According to GGA-PBEsol, Ni8Ru in I4/mmm has a single-crystal elastic constant C13 of 189.8 GPa, a single-crystal elastic constant C33 of 324.2 GPa, a single-crystal elastic constant C44 of 152.0 GPa, a maximum site-projected spin moment of 0.990 μ_B, a VRH Poisson's ratio of 0.299 and an isotropic aggregate VP of 6.242 km s⁻¹.
According to GGA-PBEsol, CoFe4Zr5 in P4/mmm has a single-crystal elastic constant C13 of 122.9 GPa, a single-crystal elastic constant C33 of 237.4 GPa, a single-crystal elastic constant C44 of 45.88 GPa, a maximum site-projected spin moment of 0.529 μ_B, a VRH Poisson's ratio of 0.352 and an isotropic aggregate VP of 5.476 km s⁻¹.
According to GGA-PBEsol, SnPdAu2 in I-4m2 has a single-crystal elastic constant C13 of 135.5 GPa, a single-crystal elastic constant C33 of 166.0 GPa, a single-crystal elastic constant C44 of 23.78 GPa, a VRH Poisson's ratio of 0.437, an isotropic aggregate VP of 3.399 km s⁻¹ and a transverse wave speed cT in a polycrystalline solid of 1.136 km s⁻¹.
At the GGA-PBEsol level, Hf3Mn2Ir in P4/mmm shows a single-crystal elastic constant C13 of 127.9 GPa, a single-crystal elastic constant C33 of 340.1 GPa, a single-crystal elastic constant C44 of 60.17 GPa, a maximum site-projected spin moment of 0.380 μ_B and a VRH Poisson's ratio of 0.333.
At the GGA-PBEsol level, YZrP2 in R-3m shows a single-crystal elastic constant C13 of 85.50 GPa, a single-crystal elastic constant C33 of 185.3 GPa, a single-crystal elastic constant C44 of 102.5 GPa, a VRH Poisson's ratio of 0.242, an isotropic aggregate VP of 6.512 km s⁻¹ and a transverse wave speed cT in a polycrystalline solid of 3.798 km s⁻¹.
According to GGA-PBEsol, CdK2GeSe4 in I-42m has a single-crystal elastic constant C13 of 9.79 GPa, a single-crystal elastic constant C33 of 71.81 GPa, a single-crystal elastic constant C44 of 8.47 GPa, a VRH Poisson's ratio of 0.279, an isotropic aggregate VP of 2.979 km s⁻¹ and a transverse wave speed cT in a polycrystalline solid of 1.650 km s⁻¹.
At the GGA-PBEsol level, Ni7Cu2 in P-62m shows a single-crystal elastic constant C13 of 120.5 GPa, a single-crystal elastic constant C33 of 389.1 GPa, a single-crystal elastic constant C44 of 36.79 GPa, a maximum site-projected spin moment of 0.685 μ_B, a VRH Poisson's ratio of 0.360 and an isotropic aggregate VP of 5.656 km s⁻¹.
According to GGA-PBEsol, Zn2Cd3SeTe4 in I-4m2 has a single-crystal elastic constant C13 of 39.41 GPa, a single-crystal elastic constant C33 of 60.54 GPa, a single-crystal elastic constant C44 of 22.66 GPa, a VRH Poisson's ratio of 0.336, an isotropic aggregate VP of 3.461 km s⁻¹ and a transverse wave speed cT in a polycrystalline solid of 1.721 km s⁻¹.
According to LDA, ZnTlLiSe2 in P3m1 has a single-crystal elastic constant C13 of 29.39 GPa, a single-crystal elastic constant C33 of 65.97 GPa, a single-crystal elastic constant C44 of 26.06 GPa and a VRH Poisson's ratio of 0.293.
According to r²SCAN, Ni5Fe in P4/mmm has a single-crystal elastic constant C13 of 163.6 GPa, a single-crystal elastic constant C33 of 304.7 GPa, a single-crystal elastic constant C44 of 134.4 GPa, a maximum site-projected spin moment of 2.966 μ_B, a VRH Poisson's ratio of 0.294 and an isotropic aggregate VP of 6.192 km s⁻¹.
According to GGA-PBEsol, MgRh2Ni in I-4m2 has a single-crystal elastic constant C13 of 149.1 GPa, a single-crystal elastic constant C33 of 273.0 GPa, a single-crystal elastic constant C44 of 112.2 GPa, a VRH Poisson's ratio of 0.310, an isotropic aggregate VP of 5.695 km s⁻¹ and a transverse wave speed cT in a polycrystalline solid of 2.986 km s⁻¹.
According to GGA-PBEsol, TiSiC2 in P-4m2 has a single-crystal elastic constant C13 of 138.7 GPa, a single-crystal elastic constant C33 of 301.3 GPa, a single-crystal elastic constant C44 of 47.24 GPa and a VRH Poisson's ratio of 0.363.